| Crystal | Space group | Case | Method | Result |
|---|---|---|---|---|
| AlGa2N3 | Cmc21 | -1.5% uniaxial strain along [001] | DFT-PBEsol | maximum first-shell N–neighbour separation r_max 1.947 Å; mean lateral strain ε_lat 0.312 % |
| N | P2_1 | under 1 GPa | r²SCAN+D3(BJ) | maximum first-shell N–neighbour separation r_max 1.106 Å; volumetric strain -12.82 % |
| C14H18Br2At2N2 | P-1 | +1.5% uniaxial strain along [100] | DFT-r2SCAN | maximum first-shell N–neighbour separation r_max 1.352 Å |
| KCN | Cc | under 0.5 GPa | DFT-PBEsol | maximum first-shell N–neighbour separation r_max 1.176 Å; volumetric strain -2.727 % |
| Sc8C2N2Se3S | C2/m | (001) biaxial strain, ε = -3% | DFT-r2SCAN | maximum first-shell N–neighbour separation r_max 2.311 Å; (001) out-of-plane strain 1.630 % |
| C10H14MgN4O8 | P-1 | under 3 GPa | HSE06+D3 | maximum first-shell N–neighbour separation r_max 1.324 Å; volumetric strain -11.11 % |
| AlGaY2N4 | C2/m | +1% uniaxial strain parallel to [010] | DFT-HSE06 | maximum first-shell N–neighbour separation r_max 2.357 Å; mean lateral strain ε_lat -0.340 % |
| thiourea (CH4N2S) phase VI | - | under 1.5 GPa | r²SCAN+D3(BJ) | maximum first-shell N–neighbour separation r_max 1.019 Å; volumetric strain -8.412 % |
| C10H15N3O8 | P1 | under 4 GPa | HSE06+D3 | maximum first-shell N–neighbour separation r_max 1.040 Å; volumetric strain -13.01 % |
| Ni4La2Sb2CN | C2/m | -1.5% uniaxial strain parallel to [010] | DFT-r2SCAN | maximum first-shell N–neighbour separation r_max 1.921 Å; mean lateral strain ε_lat 0.525 % |
| C31H19N3 | Cc | -1% biaxial strain in the (001) plane | rVV10 | maximum first-shell N–neighbour separation r_max 1.419 Å; (001) out-of-plane strain 1.500 % |
| HfSc3N4 | Cmmm | -1% uniaxial strain parallel to [001] | DFT-r2SCAN | maximum first-shell N–neighbour separation r_max 2.288 Å; mean lateral strain ε_lat 0.193 % |